Simulation summary

formula  space group  system  functional  remark  result
Mo(110) (clean surface)  -  C atom (in CH3O; bonded to 3 H and O) of reacted Si(nPr)(OMe)3 (split into C5H13O2Si (on Mo) and CH3O (on Mo)), coverage 0.65 × 10¹⁴ cm⁻²  PBEsol ΔSCF on r2SCAN+rVV10 geometries  not checked against measurements; other products may be lower  core-level C 1s binding-energy shift (relative to C bonded to 3 H and O in gaseous Si(nPr)(OMe)3, after adding the adsorbate-free surface's work function) -1.25 eV
amorphous indium gallium zinc oxide with an atomic ratio of In:Ga:Zn = 4:2:3  -  In atom (bonded to 6 O; 3.02 Å from the defect) at interstitial H (charge -1; as a hydroxyl; nearest metals Zn at 2.4 Å, In at 2.6 Å, In at 2.6 Å, In at 3.0 Å and In at 3.0 Å)  DFT-r2SCAN  not checked against measurements; a learned potential made the glass; it may ionize in a larger cell; metals trap two of the electrons, and in HSE06 such forms are almost never as stable as charge +1; includes a lasting rearrangement of the glass; without the cell's charged background, about 0.2 eV higher per unit of positive charge; with the core hole its sign may differ  initial-state chemical shift of the In 1s binding energy from its mean in the defect-free film -0.48 eV; In 1s binding energy shift without final-state effects, relative to the same atom in the absence of the defect -0.24 eV
AlN(0001) with 0.75 ML NH$_{2}$ + 0.25 ML NH$_{3}$ on the surface Al atoms  -  reaction NH2* + AcOH → OAc* + NH3 (AcOH = acetic acid), 1.00 nm² of surface per supercell  ωB97M-V//r2SCAN+rVV10  not checked against measurements; the polar slab has an unscreened field  reaction energy with the products still adsorbed, referenced to the separated reactants -0.96 eV; E(separated products) − E(separated reactants) -0.67 eV; product desorption energy 0.29 eV
gas-phase reaction Sn(SH)4 → Sn(SH)3 + SH  -  -  CCSD(T)//PBE0-D3(BJ)  not checked against measurements  enthalpy of bond dissociation at 298 K 281.5 kJ mol⁻¹
Ti(NH$_{2}$)Cl$_{4}$ + H → Ti(NH$_{2}$)Cl$_{3}$ + HCl reaction with all species adsorbed on N/Ti-terminated TiN(100)  -  -  optB88-vdW//rev-vdW-DF2  the same calculation in rev-vdW-DF2 missed its lab check; only an estimate, as no saddle converged; a reactant or product has no intact minimum  activation energy E$_{a}$ (reference: reactants adsorbed separately) 1.69 eV
bare Cu(111)  -  ordered monolayer of the phosphonic acid C2H7O3P (R-PO(OH)2 → RPO3H* + ½ H2, R = ethyl), 4.55 molecules per nm², 1 per cell  r2SCAN+rVV10 on rev-vdW-DF2 geometries  not checked against measurements  reaction energy per molecule relative to the uncoated surface and gas-phase molecules (negative = favorable) -1.74 eV; work function of the surface without the monolayer 4.94 eV
gaseous GeH2(thf)  -  name: dihydrido(tetrahydrofuran)germanium  ωB97X-D3(BJ)  -  Hirshfeld partial charge on germanium 0.00 e; lowest Hirshfeld charge on a terminal H atom bonded to the central Ge -0.13 e; Hirshfeld charge of the most positive terminal H attached to the central Ge -0.12 e; Hirshfeld charge on the tetrahydrofuran ligand 0.25 e
alpha-quartz SiO$_{2}$  P3$_{2}$21, no. 154  substitutional Sb impurity at the Si site, charge +1, atom: O with 1 Si at 1.67 Å and 1 Sb at 1.85 Å, 1.9 Å from the defect  HSE06 ΔSCF on r2SCAN geometries  such values missed their lab check  O 1s core-level shift relative to the perfect crystal 1.55 eV
gaseous AlMe2(NHtBu)  -  name: (tert-butylamido)dimethylaluminium  ωB97M-V//ωB97X-D3(BJ)  -  N(2p) character of the hole left by vertical ionisation 75 %; C(2p) character of the hole left by vertical ionisation 12 %; Al(3p) character of the hole left by vertical ionisation 7 %; √⟨r²⟩ of the orbital emptied upon vertical ionization 1.5 Å
InGaZnO$_{4}$  P2/m, no. 10  H-vacancy pair ($\mathrm{H_{i}}$–$\mathrm{Vac_{Ga}}$), Ga and Zn ordered in rows, charge -1, spin 1/2, about C1 symmetry, nucleus: Zn with 4 O at 1.91 to 2.00 Å, 2.3 Å from the atom with the most spin  DD-PBE0 on HSE06 geometries  this charge is never the stable one; the isotropic part lacks core polarization  isotropic part of the zinc-67 hyperfine coupling -29.4 MHz; axial hyperfine parameter b(⁶⁷Zn) (where A∥ = a + 2b) 3.60 MHz
gas-phase reaction [La(SH)3]2 → 2 La(SH)3  -  -  a collision-limit estimate on r2SCAN-D4//PBE0-D3(BJ)  not checked against measurements  upper-bound log10 k(p→∞) at 200 °C, with k in s⁻¹ -8.2; upper-bound log10 k(p→∞) at 300 °C, with k in s⁻¹ -3.3; upper-bound log10 k(p→∞) at 400 °C, with k in s⁻¹ 0.2
a-InZnO (In:Zn = 1:3)  -  Zn atom (bonded to 4 O; 2.57 Å from the defect) at an O vacancy holding one H (charge +1; as H on metal; the missing O was bonded to 1 In and 3 Zn; nearest metals Zn at 1.7 Å, In at 2.1 Å, Zn at 2.2 Å, Zn at 2.5 Å and Zn at 3.1 Å)  HSE06 on r2SCAN geometries  such values missed their lab check; a learned potential made the glass; the sign means little, as η is near 1  ⁶⁷Zn NMR quadrupolar coupling parameter C_Q 19.2 MHz
Si(001)-2×1 surface without adsorbates  -  band of the rock of PH2 bonded to Ge (one mode per cell) at the reacting site after the step PH3(g) → PH2* + H* (at the two atoms of one dimer (bare Ge and bare Ge)), computational cell 2.4 nm² in area  DFT-PBEsol  not checked against measurements; the product may have lower forms; rough, from few k-points  in-plane IR intensity per cell (x + y) 70 km/mol
zinc-blende GaAs  F$\bar{4}$3m, no. 216  As vacancy defect, μ$_{tot}$(q = +1) = 0 μB, μ$_{tot}$(q = 0) = 1 μB  DD-r2SCAN  one charge is never the lowest (negative U); such values missed their lab check  full width at half maximum of the emission band at 0 K for hole capture at charge 0 0.13 eV
gaseous C3F8⁻  -  doublet, much stretched, anion of: octafluoropropane  ωB97X-D3(BJ)  the ion is at best metastable  lowest Hirshfeld spin population (N$_{α}$ − N$_{β}$) on one C atom 0.05; max. Hirshfeld spin on any one C atom 0.47
HfCl$_{4}$ adsorbed on bare rutile-phase TiO$_{2}$(110)  -  0.87 intact molecules per nm²  ωB97M-V//r2SCAN+rVV10  not checked against measurements; depends on the slab's thickness; at best metastable, as a reacted form is lower in r2SCAN+rVV10  electronic adsorption energy ΔE$_{ads}$, exothermic negative -2.36 eV
aqueous conversion of [As(C2O4)(OH)] (trigonal pyramidal, singlet, ligand bound by 2 carboxyl O) to [As(C2HO4)(OH)2] (trigonal pyramidal, singlet, ligand bound by 1 carboxyl O, protonated at carboxyl O)  -  balanced by liquid water; ligand, in any protonation state: oxalate  LC-ωPBE-D3(BJ)/SMD//B3LYP-D4 with no outer waters  not checked against measurements  ΔG° at 25 °C 15.4 kJ mol⁻¹
Si(001)-(2×1) with all other surface sites capped by H  -  reaction SiHCl3(g) → SiHCl2* + Cl* (dissociative adsorption) at neighbouring atoms of two dimers in one row (bare Ge and bare Ge), slab model with a 2.36 nm² lateral cell  r2SCAN+rVV10  -  change in activation energy on including ZPE, with the adsorbed state as the initial state -0.02 eV; ZPE contribution to the saddle-point energy relative to the separated reactants -0.01 eV; zero-point energy correction to the adsorption energy before reaction 0.01 eV; ZPE correction to the reaction energy, separated reactants → product 0.01 eV
adsorbed Al5 cluster on the basal plane of monolayer 1T-PtSe$_{2}$  -  unreacted adsorbed state  r2SCAN+rVV10  this method missed its lab check; rests on an intact structure that is metastable against reacting with the surface; the flat form isn't level  energy of the heaped or upright form less the flat-lying form -0.02 eV
the reaction CH3CH2I* → CH2CH2I* + H* on Ru(0001)  -  -  harmonic transition-state theory on RPBE//rev-vdW-DF2  the saddle is mainly another motion than the bond's breaking; a reactant or product has no intact minimum; further bonds break past the saddle  log10 of the rate constant of the forward reaction in s⁻¹ at 200 °C 12.0; log10 of the rate constant of the forward reaction in s⁻¹ at 300 °C 12.2; log10 of the rate constant of the forward reaction in s⁻¹ at 400 °C 12.3; log10 γ at 300 °C, γ = reaction probability per gas-surface collision -0.6
gaseous hfac  -  name: the neutral radical of the hexafluoroacetylacetonato ligand  ωB97M-V//ωB97X-D3(BJ)  -  change in anion energy upon geometry optimization from the neutral structure -0.33 eV
amorphous indium gallium zinc oxide with an atomic ratio of In:Ga:Zn = 1:1:4  -  H atom (neighbours Zn at 1.67 Å (which has 3 O), Zn at 1.69 Å (3 O); nearest O at 2.77 and 2.90 Å) at an O vacancy holding two H (charge +2; as one H on metal and a hydroxyl; the missing O was bonded to 1 In and 3 Zn; nearest metals Zn at 1.9 Å, Zn at 2.0 Å, Zn at 2.4 Å, In at 2.6 Å and Ga at 3.1 Å)  LAK on r2SCAN geometries  such values missed their lab check, which had only other elements; a learned potential made the glass  nuclear quadrupole coupling constant C_Q of ²H 0.052 MHz; quadrupole asymmetry parameter η 0.72
CH$_{3}$/RhAl(110) with mixed Al/Rh termination  -  -  detailed balance with unit sticking on rev-vdW-DF2  this method missed its lab check on binding energies  common logarithm of the desorption rate coefficient k$_{des}$ in s⁻¹ at 200 °C -3.2; common logarithm of the desorption rate coefficient k$_{des}$ in s⁻¹ at 300 °C 0.2; common logarithm of the desorption rate coefficient k$_{des}$ in s⁻¹ at 400 °C 2.5
Rh  Fm$\bar{3}$m, no. 225  free-standing (111) nanofilm (thickness 1.1 nm), 5-atomic-layer slab, ordered Cl adsorption on the top side at a coverage of 8 × 10¹⁴ atoms/cm²  PBEsol on rescaled r2SCAN geometries  -  density of states at the Fermi energy per conductor atom 1.49 states/(eV atom)
OH-terminated β-Ga$_{2}$O$_{3}$(010) with 5.8 terminal and 5.8 bridging hydroxyls per nm²  -  surface O atom (bonded to H and Ga; accepting 2 H bonds from O; 0.6 Å below the surface's top heavy atom; one of 2 alike)  r2SCAN+rVV10  -  d(O–H) 0.96 Å; d(O–Ga) 1.89 Å; shortest H···acceptor distance among hydrogen bonds accepted from O 1.77 Å
gas-phase dissociation HfCl3(NMe2)⁺ → HfCl3⁺ + NMe2  -  -  ωB97M-V//ωB97X-D3(BJ)  not checked against measurements  ΔE of dissociation at 0 K 3.44 eV
B2 HfRh  -  DFT-r2SCAN optimised crystal structure  LAK  the lattice has imaginary phonons at 295 K in one or more functionals  ρ₀ × λ, isotropic constant electron mean free path 6.24 ×10⁻¹⁶ Ω m²
a-InZnO (In:Zn = 1:1)  -  In atom (neighbours O at 2.08, 2.09, 2.11, 2.13 and 2.16 Å; nearest metal Zn at 3.12 Å; 2.65 Å from the defect) at interstitial H (charge +1; as a hydroxyl; nearest metals Zn at 2.4 Å, In at 2.5 Å, Zn at 2.6 Å, In at 2.7 Å and Zn at 2.7 Å)  DFT-r2SCAN  such values missed their lab check, which had only other elements; a learned potential made the glass; includes a lasting rearrangement of the glass  quadrupole coupling constant C_Q of ¹¹⁵In 208 MHz; quadrupole asymmetry parameter η 0.71
reaction W(Cp)* → W* + (Cp)* on W(110)  -  -  optB88-vdW//rev-vdW-DF2  the same calculation in rev-vdW-DF2 missed its lab check; no saddle, and the path may rise further  forward barrier on the proposed reaction coordinate, measured from the adsorbed reactant 0.33 eV
SiMe3(OMe) adsorbed on Ir(111), with a quarter layer of O in fcc hollows (2×2)  -  0.98 intact molecules per nm²  vdW-DF2  not checked against measurements; a bond of the surface opens  electronic adsorption energy ΔE$_{ads}$, exothermic negative -0.27 eV
TaHCl4 adsorbed on Al-terminated Al3Ta(110)  -  -  rev-vdW-DF2  -  minimum bond length from adsorbed-species tantalum to surface aluminum 2.79 Å; nearest-neighbour distance from adsorbate Ta to surface Ta 2.90 Å; minimum bond length from adsorbed-species chlorine to surface aluminum 2.32 Å; minimum bond length from adsorbed-species hydrogen to surface aluminum 1.72 Å; length of the longest Ta-Cl bond within the adsorbed species 2.60 Å; tantalum–hydrogen bond length in the adsorbate 1.84 Å
Pb on Pd's site in amorphous Pd78Cu6Si16  -  mean over sites  DFT-r2SCAN  not checked against measurements; a learned potential made the glass; only 2 sites gave a value; sites were chosen for an easy hop of the host's atom  E$_{bind}$ to an adjacent Pd vacancy (> 0 for attraction) 0.27 eV; energy barrier for hopping into an adjacent Pd vacancy 0.44 eV